At the PBE0-D3(BJ)/SMD//B3LYP-D4 with 12 explicit outer waters level, the anation of aqueous [VF(H$_{2}$O)$_{5}$]²⁺ by F⁻ yielding [VF$_{2}$(H$_{2}$O)$_{4}$]⁺ + H$_{2}$O (remark: the same calculation in ωB97M-V/SMD missed its lab check; the method's mean absolute error on like measurements is 2.2 log units) shows a log K for binding at 25 °C of 5.8.
According to DD-RSH-CAM, Pb on Al's site in zinc-blende AlAs (F-43m) (remark: a lower state may be missing; this method missed its lab check on levels) has a zero-phonon transition energy for hole capture by the q = 0 defect of 1.72 eV, a relaxation energy for hole capture in charge state 0 of 0.21 eV, an average vibrational quantum for hole capture by a center of charge 0 of 35 meV, a Huang–Rhys factor S (lower bound, hole capture, q = 0) of 5.9, a classical barrier for nonradiative hole capture in charge state 0 of 2.78 eV and a PL band maximum ħω_max for radiative capture of a VBM hole in charge state 0 of 1.52 eV.
According to r²SCAN+rVV10, the etch step *IrO + *O → IrO2(g) (the Ir is an adatom, and takes O from the terrace) on Ir(111) + 8.8 O nm⁻² (terrace) (1.02 nm^2 surface supercell) (remark: not checked against measurements; the open-shell product is less sure) has a reaction energy with the separated products as the final state of 2.60 eV.
According to rev-vdW-DF2, the bimolecular surface reaction of MoO$_{2}$I$_{2}$ and BH$_{2}$ adsorbates to MoO$_{2}$I and BH$_{2}$I adsorbates on the (110) face of molybdenum (remark: this method missed its lab check; no saddle, and the path may rise further; a reactant or product has no intact minimum) has an activation energy along the proposed path, from separately adsorbed reactants of 1.51 eV.
According to HSE06 on r²SCAN+rVV10 geometries, polar o-Hf$_{0.5}$Zr$_{0.5}$O$_{2}$ with 12.5% of the cations replaced by Sm and 3.12% of the O sites left vacant as compensation (fully relaxed, one Hf$_{14}$Zr$_{14}$Sm$_{4}$O$_{62}$ SQS, uniform switching through the tetragonal P4_2/nmc structure) (remark: not checked against measurements; the polar phase is strongly distorted; the tetragonal structure is distorted; the reversed state isn't stable) has a barrier to reach the tetragonal phase of 11.8 meV per formula unit.
At the transition-state theory on rev-vdW-DF2//r²SCAN+rVV10 level, MoO2Cl2 adsorbed on a full inhibitor layer of ethanol (bound by EtOH + OH* → C2H5O* + H2O; 3.4 per nm²) on amorphous SiO2 with 4.1 OH per nm² (1.45 nm² cell, gas at 10 Pa) (remark: not checked against measurements; one patch of a glass that a learned potential made; the slab has a lower form; with estimated vibrations) shows a log₁₀ of the equilibrium fractional surface coverage of the undissociated molecule at 400 °C, reactions excluded of -9.9.
According to ωB97M-V/SMD//B3LYP-D4 with no outer waters, the aqueous conversion of [Cu(C4H13N3)(H2O)2]²⁺ (square pyramidal, doublet, ligand bound by 3 amine N) to [Cu(C4H13N3)(H2O)3]²⁺ (octahedral, doublet, ligand bound by 3 amine N) (balanced by liquid water; ligand, in any protonation state: diethylenetriamine) (remark: not checked against measurements) has a standard Gibbs free energy change at 25 °C of 4.7 kJ mol⁻¹.
At the DFT-PBEsol level, Ti (hcp) bicrystal with a (11$\bar{2}$3) symmetric tilt boundary, rotation axis [1$\bar{1}$00] (remark: the same calculation in r2SCAN missed its lab check; may depend on the cell's size; the boundary is a wide layer) shows an E$_{GB}$ of 0.677 J m⁻².
At the RPBE at r²SCAN's lattice level, Si replacing Ga paired with H in an interstitial position ($\mathrm{Si_{Ga}}$–$\mathrm{H_{i}}$) in zinc-blende gallium arsenide (q = 0, C3v) shows a length of the Si–H bond at the defect center in a supercell of 64 lattice sites with single-k-point sampling of 1.534 Å.
According to r²SCAN-D4//ωB97X-D3(BJ), gaseous Zr(OtBu)⁻ (triplet, anion of: (tert-butoxo)zirconium) (remark: the singlet is spin-contaminated, so the true gap is probably about twice this) has an E(singlet) − E(triplet) of 0.14 eV.
According to DFT-PBEsol, an anatase cell of 8 TiO$_{2}$ units with 4 of its titanium atoms replaced by silicon (single SQS, zero stress, space group P2221, ideal anatase axes with a ≤ b) (remark: the same calculation in PBEsol on the r2SCAN+rVV10 structure missed its lab check) has an electronic contribution to the permittivity along a of 5.01, a high-frequency dielectric constant along b of 5.01 and a high-frequency dielectric constant along c of 4.94.
At the ωB97M-V//r²SCAN+rVV10 level, the reaction Si-H* + Ge2H6 → Si-GeH2(GeH3)* + H2 on Si$_{0.5}$Ge$_{0.5}$(100)-(2×1) slab with one H adsorbed on each atom of the surface dimers (simulation cell cross-section 1.22 nm²) (remark: r2SCAN+rVV10 missed its lab check on barriers; one random arrangement of the alloy) shows an activation energy E$_{a}$ referenced to the adsorbed state of 2.57 eV and a TS energy relative to separated reactants of 2.07 eV.
At the DFT (r2SCAN) level, an In atom (neighbours O at 2.10, 2.12, 2.16, 2.19, 2.22 and 2.39 Å; nearest metal In at 3.21 Å) in amorphous InGaZnO4 (defect-free, quenched sample 2) (remark: not checked against measurements; a learned potential made the glass) shows an initial-state In 1s binding energy relative to the average for indium in the defect-free film of -0.15 eV.
According to TASK, 4H hexagonal silver (remark: not checked against measurements) has a Sharvin conductance per unit area through the (0001) plane of 0.856 ×10¹⁵ S/m², a Sharvin conductance per unit area through the (10$\bar{1}$0) plane of 0.865 ×10¹⁵ S/m², a Sharvin conductance per unit area through the (11$\bar{2}$0) plane of 0.916 ×10¹⁵ S/m², a Sharvin conductance per unit area through the (10$\bar{1}$1) plane of 0.867 ×10¹⁵ S/m² and an average Sharvin conductance per unit area over all plane orientations of 0.878 ×10¹⁵ S/m².
At the DFT (r2SCAN) level, an In atom (with a share of the trapped electrons; neighbours O at 2.11, 2.16, 2.26 and 2.28 Å; nearest metal In at 2.72 Å; 4.43 Å from the defect) at interstitial H (charge -1; as a hydroxyl; nearest metals Ga at 2.3 Å, In at 2.5 Å, In at 2.5 Å, In at 2.8 Å and Ga at 2.9 Å) in amorphous phase of In-Ga-Zn-O with 3:1:1 cation stoichiometry (remark: a learned potential made the glass; it may ionize in a larger cell; metals trap two of the electrons, and in HSE06 such forms are almost never as stable as charge +1; includes a lasting rearrangement of the glass) shows an increase in s-electron count within the atomic sphere relative to the same atom without the defect of 0.17.
According to RPBE//rev-vdW-DF2, the reaction CCHCCHC* → CCHC* + CHC* on Ru(0001) precovered with 9.8 O per nm² (1.02 nm² cell) (remark: the layer rearranges into a higher form than its reference, and a lower one may exist; no saddle was found on the path) has an energy of the highest point on the proposed path relative to the adsorbed reactant of 1.82 eV, a highest energy on the proposed pathway, referenced to products adsorbed on separate slabs of 1.23 eV and a change in energy of the proposed path's highest point on going from the clean to the covered surface, both measured from the gas of 2.87 eV.
At the DFT (r2SCAN) level, N replacing O paired with H in an interstitial position ($\mathrm{N_{O}}$–$\mathrm{H_{i}}$) in m-hafnia (charge 0, at a 3-fold site of O, C1 symmetry, atom: the defect's H, with 1 N and 2 Hf as neighbours) shows a single-atom spring constant k$_{max}$ along the stiffest direction with all other atoms clamped of 39.9 eV/Å², a self-force constant along the middle principal axis with the rest of the lattice frozen of 2.86 eV/Å², a smallest eigenvalue of the on-site force-constant matrix with all other atoms held fixed of 1.65 eV/Å² and a H − D isotopic difference in harmonic zero-point vibrational energy (ZPVE) of 85 meV.
According to DFT-PBEsol, Cl substituting for Al at the coincidence interface of NiAl(110) with Ru(0001) (one solute atom per 0.93 nm², matched at 8:15 surface cells, rotated by 30°, Ru strained by -0.2% and -2.2%) (remark: the same calculation in r2SCAN missed its lab check; an idealized interface, with no sites tried inside the Ru; the conductor would break within itself first) has an effect of solute on work of separation, per solute atom, Rice-Wang (positive = cohesion-enhancing, negative = embrittling), Ru-side fracture surface carrying the solute of -2.94 eV.
At the RPBE//rev-vdW-DF2 level, CH$_{3}$I adsorbed on θ-CuAl$_{2}$(001) with Al termination (remark: the same calculation in rev-vdW-DF2 missed its lab check) shows a binding energy to the surface (negative if bound) of -0.09 eV and an E$_{form}$ (ref. CH$_{4}$(g), HI(g), H$_{2}$(g)) of 0.64 eV.
According to RPBE//r²SCAN+rVV10, the reaction H(g) + H* → H2(g) (abstraction by a radical) at a surface P atom on H:InP(001)-2×2 (one H per dimer, 1.39 nm² cell) (remark: not checked against measurements) has an overall reaction energy, from separated reactants to separated products of -1.40 eV, a product-complex energy relative to the separated reactants (products adsorbed, not yet desorbed) of -1.36 eV and an E$_{des}$ (product) of -0.04 eV.
According to optB88-vdW//rev-vdW-DF2, Si3H8 adsorbed on Si-terminated C54-TiSi2(111) precovered with 10.3 Cl per nm² (1.36 nm² cell) (remark: the same calculation in rev-vdW-DF2 missed its lab check on clean surfaces; the surface itself rearranges; the layer rearranges into a lower form than its reference; an adsorbed state may be short-lived; it may split as it lands; the layer has a lower arrangement that the search missed; may include a further rebuilding of the surface; it binds differently on the clean surface) has a change in E$_{ads}$ with respect to the pristine surface (positive = less strongly bound) of 0.20 eV.
At the transition-state theory on HSE06-D3(BJ)//r²SCAN+rVV10 level, the reaction [C2H2N3]* + MoCl5 → Cl* + [C2H2N3]MoCl4 at a full inhibitor layer of 1,2,4-triazole (bound by triazole + NH2* → C2H2N3* + NH3; 3.4 per nm²), less one molecule per cell, on NH$_{2}$/NH-terminated amorphous Si$_{3}$N$_{4}$ (4.3 NH$_{2}$/nm², 4.3 NH/nm²) (cell footprint 1.16 nm², gas pressure set to 10 Pa) (remark: not checked against measurements; its edge-sharing tetrahedra may be unusually reactive; one patch of a glass that a learned potential made; the slab has a lower form; with estimated vibrations) shows a log10 of the site-normalized net reaction rate in s⁻¹ at 250 °C, with competing channels neglected of -6.6, a log10 of the site-normalized net reaction rate in s⁻¹ at 400 °C, with competing channels neglected of -3.7 and a log10 of the site-normalized net reaction rate in s⁻¹ at 550 °C, with competing channels neglected of -3.2.
At the r²SCAN with HSE06 band edges level, Ta in an interstitial position ($\mathrm{Ta_{i}}$) in boron nitride (F$\bar{4}$3m, cubic) (remark: a lower state may be missing; not converged with the cell's size; an unsure finite-size correction; a charge may not be stable; such peaks were too low in GaN) shows an E$_{em}$ (radiative e⁻ capture, initial charge +2) of 2.25 eV.
According to ωB97M-V//ωB97X-D3(BJ), gaseous NbOBr2⁻ (triplet, anion of: dibromooxoniobium) (remark: the singlet is spin-contaminated, so the true gap may differ much) has an E(singlet) − E(triplet) of 0.17 eV.